According to PBEsol, (0001) cleavage through a layer of substitutional Sn on Co sites in Co (space group P63/mmc) (4.78 Sn atoms/nm² (1 per 4 primitive in-plane cells), charge-neutral supercell, cleavage plane between atomic layers 1.98 Å apart, Sn in the crystal prior to cleavage) has a Bader charge of Sn of 0.49 e, a shortest Sn-Co distance of 2.457 Å, a magnetic moment of Sn of 0.10 μB and an expansion normal to the sheet of 0.24 Å. At the r²SCAN level, Sn on W's site in WSi2 (space group I4/mmm) shows a Bader charge of Sn of 0.50 e, a magnetic moment of Sn of 0.0 μB, a relaxation volume of 11.5 Å³, a shortest Sn-Si distance of 2.72 Å and a shortest Sn-W distance of 3.20 Å. According to r²SCAN+rVV10, one Sn atom on free-standing pristine monolayer h-BN (where it lands) has a Bader charge of Sn of 0.03 e, a Hirshfeld moment of Sn of 1.67 μB, a net spin moment of 2 μB and a shortest Sn-N distance of 2.64 Å. According to r²SCAN+rVV10, one Sn atom on suspended single-layer 1H-WSe2 containing one W vacancy (relaxed adsorption configuration, approached from below) has a Bader charge of Sn of 0.87 e, a Hirshfeld moment of Sn of 0.05 μB, a net spin moment of 2 μB and a shortest Sn-Se distance of 2.61 Å. According to r²SCAN, an extra Sn atom in amorphous TiN (relaxed from the largest voids, mean over sites) (remark: a learned potential made the glass) has a Bader charge of Sn (at the easiest hop's saddle) of 0.13 e, a Bader volume of Sn (at the easiest hop's saddle) of 22.6 Å³, a magnetic moment of Sn (at the easiest hop's saddle) of 0.0 μB and a distance from Sn to its nearest atom (at the easiest hop's saddle) of 2.17 Å. According to r²SCAN, Sn substituting for Ru at the (10-12) coherent twin boundary in Ru (space group P63/mmc) has a Bader charge of Sn (on the tighter site in the fault plane) of 0.62 e, a distance from Sn to its nearest atom (on the tighter site in the fault plane) of 2.604 Å, a Bader charge of Sn (far from the fault) of 0.63 e, a distance from Sn to its nearest atom (far from the fault) of 2.716 Å and a relaxation volume (far from the fault) of 5.8 Å³. According to r²SCAN+rVV10, one Sn atom on free-standing monolayer 1H-MoS2 with one Mo vacancy (where it lands) has a Bader charge of Sn of 1.08 e, a Hirshfeld moment of Sn of 0.00 μB, a net spin moment of 0 μB and a shortest Sn-S distance of 2.49 Å. At the r²SCAN+rVV10 level, isolated Sn atom on defective free-standing ML 1T-SnS2 (one V_S, upper S sublayer) (as adsorbed, incident from above) shows a Bader charge of Sn of 0.80 e, a Hirshfeld moment of Sn of 0.00 μB, a net spin moment of 0 μB, a shortest Sn-S distance of 2.62 Å and a shortest Sn-Sn distance of 2.85 Å. According to r²SCAN, a tin–fluorine defect pair (Sn_Si–F_i) in alpha-quartz SiO2 (space group P3221) (charge -1, atom: Sn with 4 O at 1.95 to 1.99 Å and 1 F at 1.99 Å, part of the defect) has a Bader charge of Sn (ground state) of 2.60 e. At the r²SCAN level, a boron–tin defect pair (BGe–SnGe) in diamond-cubic Ge (at the measured lattice, charge -1, atom: Sn with 1 B at 2.30 Å and 3 Ge at 2.61 Å, part of the defect) shows a Bader charge of Sn (ground state) of 0.43 e. At the r²SCAN+rVV10 level, one Sn atom on free-standing monolayer 1H-MoSe2 with one Se vacancy in the upper face (where it lands from below) shows a Bader charge of Sn of 0.91 e, a Hirshfeld moment of Sn of 0.01 μB, a net spin moment of 2 μB, a shortest Sn-Se distance of 2.68 Å and a shortest Sn-Mo distance of 3.27 Å. According to r²SCAN, carbon at the oxygen position (CO) in rutile SnO2 (space group P42/mnm) (charge +4, atom: Sn with 5 O at 1.99 to 2.36 Å and 1 C at 2.35 Å, 2.1 Å from the defect) (remark: metastable, as the same atoms form a lower defect; a lower, rearranged state exists) has a Bader charge of Sn (ground state) of 2.37 e and a change in the Bader charge of Sn (from the perfect crystal) of -0.21 e.